When Ga2CrNpO8 (space group Cmmm) is calculated with r2SCAN, the energy above the convex hull is 63 meV/atom, the energy of cohesion is 5.36 eV/atom, the D_calc is 7.14 g/cc and the ΔEf with SOC is -2.369 eV/atom.
When Na2CaPuF8 (space group I-4m2) is calculated with r2SCAN, the energy above the convex hull is 0.0 meV/atom, the energy of cohesion is 4.94 eV/atom, the D_calc is 4.99 g/cc and the ΔEf with SOC is -3.745 eV/atom.